Simulation summary

Within HSE06, a (110)-oriented surface of wurtzite-derived zinc titanium nitride (TiN-terminated, with N beneath, from the bulk band edges) is found to have an electron affinity of 2.0 eV.
A (001)-oriented surface of UNa4O5 (space group I4/m, No. 87) (UNa4O5-terminated, with UNa4O5 beneath, from the bulk band edges) was studied in r2SCAN, where its electron affinity equals 1.9 eV.
Within HSE06, a (10-2)-oriented surface of MgSrP3O2N5 (space group P21/c, No. 14) (PN-terminated, with O beneath, from the bulk band edges) is found to have an electron affinity of 0.6 eV.
A (0001)-oriented surface of IrBiSr2O6 (space group R-3, No. 148) (terminated by a half-occupied layer of Bi, with Sr beneath, from the bulk band edges) was studied in HSE06, where its electron affinity equals 2.8 eV.
Within HSE06, a (201)-oriented surface of CuO (copper(II) oxide) (space group P42/mmc, No. 131) (O-terminated, with Cu beneath, from the bulk band edges) is found to have an electron affinity of 4.5 eV.
A (110)-oriented surface of cubic calcium nitride (N-terminated, with 3 Ca beneath, from the bulk band edges) was studied in HSE06, where its electron affinity equals 1.5 eV.
Within r²SCAN+rVV10, a (10-1)-oriented surface of K3BS3 (space group P21/c, No. 14) (K-terminated, with KS beneath, from the bulk band edges) is found to have an electron affinity of 0.4 eV.
The (11-1) surface of SrRuO3 (space group P21/m) (ending in O over O, from the bulk band edges) was studied in r2SCAN, where its electron affinity equals 3.4 eV.
Within r2SCAN, a (110)-oriented surface of Ga2MgGeN4 (space group I-42m, No. 121) (MgGeN2-terminated, with N beneath, from the bulk band edges) is found to have an electron affinity of 2.9 eV.
A (103)-oriented surface of ordered GeSe0.5S0.5 (space group P21/m, No. 11) (Se-terminated, with S beneath, from the bulk band edges) was studied in HSE06, where its electron affinity equals 4.1 eV.
Within r²SCAN+rVV10, a (110)-oriented surface of Mg(NH3)(H5BN)2 (magnesium amidoborane monoammoniate) (space group P21/c, No. 14) (terminated by a half-occupied layer of H, with a half-occupied layer of H, HB, 2 H (out of H2B), a half-occupied layer of N2H4, a half-occupied layer of H, a half-occupied layer of N2H4, B (out of H2B), a half-occupied layer of H, 2 H, 2 H, MgN2, a half-occupied layer of H and MgH2 beneath, from the bulk band edges) is found to have an electron affinity of 1.2 eV.
Within r²SCAN+rVV10, a (0001)-oriented surface of β-gallium(II) sulfide (space group P63/mmc, No. 194) (S-terminated, with Ga beneath, from the bulk band edges) is found to have an electron affinity of 4.0 eV.
Within HSE06, a (101)-oriented surface of Hf3GeO8 (space group I-42m, No. 121) (O-terminated, with Hf beneath, from the bulk band edges) is found to have an electron affinity of 1.2 eV.
Within HSE06, the (01-12) surface of Ba2CoB6O12 (space group R-3) (ending in O (out of BO) over Ba, B (out of BO) and O, from the bulk band edges) is found to have an electron affinity of 1.3 eV.
Within HSE06, a (100)-oriented surface of SnMg6O8 (space group Fm-3m, No. 225) (O-terminated, with Mg4O2 beneath, from the bulk band edges) is found to have an electron affinity of 0.9 eV.
A (100)-oriented surface of CaF2 (calcium fluoride) (space group Pnma, No. 62) (F-terminated, with F and 2 Ca beneath, from the bulk band edges) was studied in r2SCAN, where its electron affinity equals 0.0 eV.
Within r²SCAN+rVV10, a (111)-oriented surface of InLaBa2Se4 (space group P2/m, No. 10) (Se-terminated, with Ba2LaInSe2 beneath, from the bulk band edges) is found to have an electron affinity of 3.1 eV.
Within r²SCAN+U, a (3-10)-oriented surface of Sr6YMnB6O18 (space group P-1, No. 2) (terminated by 2 O, with O beneath, from the bulk band edges) is found to have an electron affinity of 3.6 eV.
A (110)-oriented surface of AlGaZnTe4 (space group I-4, No. 82) (terminated by a half-occupied layer of GaTe2, with Te beneath, from the bulk band edges) was studied in r²SCAN+rVV10, where its electron affinity equals 4.4 eV.
A (100)-oriented surface of V3ScO9 (space group C2/c, No. 15) (terminated by a half-occupied layer of Sc, with O beneath, from the bulk band edges) was studied in HSE06, where its electron affinity equals 5.0 eV.
A (01-13)-oriented surface of MgBr2 (magnesium bromide) (space group P-3m1, No. 164) (Br-terminated, with Mg beneath, from the bulk band edges) was studied in HSE06, where its electron affinity equals 2.2 eV.
Within HSE06, the (010) surface of BaLaCuO3 (space group Cmcm) (ending in Ba over CuO2, from the bulk band edges) is found to have an electron affinity of -0.3 eV.
Within HSE06, a (10-12)-oriented surface of TaTiBiO6 (space group P-31c, No. 163) (terminated by 2 O, with 2 O and TiTa beneath, from the bulk band edges) is found to have an electron affinity of 3.7 eV.
A (001)-oriented surface of HgAg2GeTe2Se2 (space group C2, No. 5) (terminated by a half-occupied layer of Hg, with Te beneath, from the bulk band edges) was studied in HSE06, where its electron affinity equals 4.7 eV.
Within r2SCAN, a (10-10)-oriented surface of Ba2H3Br (space group P-3m1, No. 164) (terminated by a half-occupied layer of HBr, with BaH beneath, from the bulk band edges) is found to have an electron affinity of 1.8 eV.
A (110)-oriented surface of ordered Mg0.25Cd0.75Se (space group P-43m, No. 215) (Cd2Se2-terminated, with MgCdSe2 beneath, from the bulk band edges) was studied in r²SCAN+rVV10, where its electron affinity equals 4.7 eV.
Within r2SCAN, a (101)-oriented surface of Si2BAs (space group I-42d, No. 122) (As-terminated, with Si beneath, from the bulk band edges) is found to have an electron affinity of 5.0 eV.
A (210)-oriented surface of ZnCa3O4 (space group P4/mmm, No. 123) (CaZnO2-terminated, with Ca2O2 beneath, from the bulk band edges) was studied in HSE06, where its electron affinity equals 0.9 eV.
A (010)-oriented surface of VTaCa2O6 (space group P21/c, No. 14) (terminated by 2 O, with Ca beneath, from the bulk band edges) was studied in HSE06, where its electron affinity equals 3.0 eV.
Within r2SCAN, a (102)-oriented surface of Ba3B2N4 (barium nitridoborate) (space group P212121, No. 19) (terminated by a half-occupied layer of N, with a half-occupied layer of Ba, a half-occupied layer of N and N beneath, from the bulk band edges) is found to have an electron affinity of 0.7 eV.
Within r²SCAN+rVV10, the (10-11) surface of BaCa2Se3 (space group P-3m1) (ending in half a plane of Ba over Se, from the bulk band edges) is found to have an electron affinity of 2.0 eV.
Within HSE06, a (10-11)-oriented surface of Y2Cs3Br9 (space group R-3c, No. 167) (terminated by Br (out of CsBr2), with Br, CsBr (out of CsBr2) and Y beneath, from the bulk band edges) is found to have an electron affinity of 2.6 eV.